[DFT (r2SCAN)] CsLaIr4Si4 [P4/nmm]: atomic volume = 21.0 Å³ per atom
[hybrid DFT (HSE06)] orthorhombic BaThO3 [Pnma, orthorhombic]: calculated VBM–CBM gap = 5.54 eV
[DFT (r2SCAN)] GdRh3 [R-3m], (01-15) surface: surface energy = 1.92 J/m^2
[r²SCAN+rVV10] Al5As3S3 [I212121], (010) surface: ionization energy = 6.39 eV
[r²SCAN+rVV10] monoclinic Hg3Zn3Se4S2 [C2, monoclinic]: bulk elastic modulus = 46 GPa
[DFT (r2SCAN)] (101)-oriented orthorhombic CaMg2Pt surface [Pnma, orthorhombic]: surface energy = 0.85 J/m^2
[hybrid DFT (HSE06)] hexagonal LiBa2Sr2BiTe3 [P63/mmc, hexagonal]: calculated minimum vertical gap between the valence and conduction bands = 2.05 eV, calculated band gap including spin-orbit coupling = 0.76 eV
[DFT (r2SCAN)] monoclinic CaB3N4H [P21/c, monoclinic]: magnetization M = 0.00 μB per atom
[DFT (r2SCAN)] HfW2O8 [C2/m]: G = 25 GPa, Young modulus = 55 GPa
[r²SCANh] triclinic Zn16Si16N31H [P1, triclinic]: magnetization M = 0.00 μB per atom
[hybrid DFT (HSE06)] tetragonal CdZn2BeTe4 [I-42m, tetragonal]: calculated minimum vertical gap between the valence and conduction bands = 2.51 eV
[DFT (r2SCAN)] monoclinic AlF3 [P21/m, monoclinic]: magnetization M = 0.00 μB per atom